SrBr2 (space group P63/mmc) / HSE06 / formation energy per atom: -2.18 eV per atom [experiment: SrBr2 (P4/n): formation enthalpy -2.47 eV/atom (298 K)]
AuNbS₃ (space group P2₁/m) / r2SCAN+rVV10 (remark: doubtful: it includes the strain energy of another functional's geometry) / formation energy per atom: -0.74 eV per atom
Fe₇Re₆ (space group R-3m) / mBEEF (remark: doubtful: it includes the strain energy of another functional's geometry) / formation energy per atom: 0.09 eV per atom
MgNi₁₂Si₃ (space group P4/mmm) / SevenNet-0 (machine-learned potential) / formation energy per atom: -0.36 eV per atom
IrSiZr (space group P2₁/m) / HSE06 (remark: doubtful: it includes the strain energy of another functional's geometry) / formation energy per atom: -1.25 eV per atom
Hf3PtSe8 (space group P-3m1) / rev-vdW-DF2 / formation energy per atom: -1.10 eV per atom
BaCdSb₂ (space group P4/nmm) / LDA (remark: doubtful: it includes the strain energy of another functional's geometry) / formation energy per atom: -0.63 eV per atom
Ni₂PdTi (space group P4/mmm) / LAK (remark: doubtful: it includes the strain energy of another functional's geometry) / formation energy per atom: -0.33 eV per atom
B₄InMg (space group P6/mmm) / r2SCAN / formation energy per atom: 0.19 eV per atom
As₂Cu₆Sr (space group P4/mmm) / mBEEF (remark: doubtful: it includes the strain energy of another functional's geometry) / formation energy per atom: -0.31 eV per atom
Ba₆BiInSb (space group P-6) / HSE06 (remark: doubtful: it includes the strain energy of another functional's geometry) / formation energy per atom: -0.77 eV per atom
Fe₂NbNi₅ (space group I4/mmm) / PBEsol / formation energy per atom: -0.05 eV per atom